First-principles data

According to HSE06 ΔSCF on r²SCAN geometries, the (Ca_La–Hf_Al) defect complex in rhombohedral lanthanum aluminum oxide (charge 0, atom: O with 1 Al at 1.84 Å, 1 Hf at 2.00 Å, 1 Ca at 2.49 Å and 3 La at 2.75 to 3.07 Å, 2.0 Å from the defect) (remark: such values missed their lab check) has a ΔEB(O 1s) relative to the perfect crystal of 0.22 eV.
At the HSE06 level, the point defect Tc_Si in β-trisilicon tetranitride (charge +1, spin 1, about Cs symmetry, nucleus: Si with 4 N at 1.72 to 1.73 Å, 3.0 Å from the atom with the most spin, mean of 2 alike) (remark: the isotropic part lacks core polarization) shows an isotropic part of the ²⁹Si hyperfine tensor of -7.53 MHz and an anisotropic ²⁹Si hyperfine constant b (A∥ = a + 2b) of -1.10 MHz.